First-principles data

Calculations on 1T-RhTe₂ (space group No. 164) ((0001) in-plane biaxial strain of +2.4%, no out-of-plane cell relaxation) with DFT-PBEsol yield a mean NN distance of 2.657 Å, a smallest first-neighbour distance of rhodium of 2.657 Å and a distance from Rh to its farthest first-shell neighbor of 2.657 Å.
Calculations on NbZr₂Hf₂N₅ (space group No. 160) ((0001) in-plane biaxial strain of -4.5%, no out-of-plane cell relaxation) with DFT-PBE yield a mean NN distance of 2.192 Å, a smallest first-neighbour distance of nitrogen of 2.173 Å and a distance from N to its farthest first-shell neighbor of 2.238 Å.
With DFT-PBEsol, we obtain for WMo₇ (space group No. 229) (uniaxial [001] strain of -3%, laterally clamped) a mean NN distance of 2.687 Å, a smallest first-neighbour distance of molybdenum of 2.687 Å and a distance from Mo to its farthest first-shell neighbor of 2.687 Å.
Calculations on Sn₂AuCu₂Ni (space group No. 107) (fixed AgCu₂AuSn₂ cell) with DFT-PBEsol yield a mean NN distance of 2.589 Å and a mean distance between the nickel site and the 9 closest atoms of 2.710 Å.
With DFT-PBEsol, we obtain for LaN₃O₆ (space group No. 160) ((0001) in-plane biaxial strain of -3.6%, no out-of-plane cell relaxation) a mean NN distance of 1.379 Å, a smallest first-neighbour distance of oxygen of 1.251 Å and a distance from O to its farthest first-shell neighbor of 1.259 Å.
With rev-vdW-DF2, we obtain for ZnFeTe₂ (space group No. 115) (uniaxial [110] strain of +3.6%, laterally clamped) a mean NN distance of 2.669 Å, a smallest first-neighbour distance of iron of 2.669 Å and a distance from Fe to its farthest first-shell neighbor of 2.960 Å.
Calculations on tetragonal ZrSrO₃ (uniaxial [001] strain of +1.6%, laterally clamped) with DFT-PBE yield a mean NN distance of 2.224 Å, a smallest first-neighbour distance of strontium of 2.658 Å and a distance from Sr to its farthest first-shell neighbor of 2.908 Å.
Calculations on WPI (space group P-6m2) (on the lattice of WAsI) with rev-vdW-DF2 yield a mean NN distance of 2.647 Å and a mean distance between the phosphorus site and the 3 closest atoms of 2.455 Å.
Calculations on HfZrSi2 (space group Pmc21) (+1.2% shear strain between [001] and [010]) with DFT-PBE yield a mean NN distance of 2.599 Å, a smallest first-neighbour distance of zirconium of 2.722 Å and a distance from Zr to its farthest first-shell neighbor of 2.930 Å.
Calculations on AlKTe₂ (space group No. 140) ((001) in-plane biaxial strain of +2%, no out-of-plane cell relaxation) with DFT-PBEsol yield a mean NN distance of 2.856 Å, a smallest first-neighbour distance of aluminum of 2.658 Å and a distance from Al to its farthest first-shell neighbor of 2.658 Å.
Calculations on a two-dimensional (2D) nanosheet of WS₂ (in-plane εxx = εyy = -0.8%) with DFT-r2SCAN yield a mean NN distance of 2.405 Å, a geometric thickness (center to center of the outermost atoms) of 3.137 Å, a smallest first-neighbour distance of tungsten of 2.405 Å and a distance from W to its farthest first-shell neighbor of 2.405 Å.
Calculations on HfCo₂Si₂ (space group No. 139) (uniaxial [001] strain of +2.4%, laterally clamped) with DFT-PBEsol yield a mean NN distance of 2.358 Å, a smallest first-neighbour distance of silicon of 2.232 Å and a distance from Si to its farthest first-shell neighbor of 2.361 Å.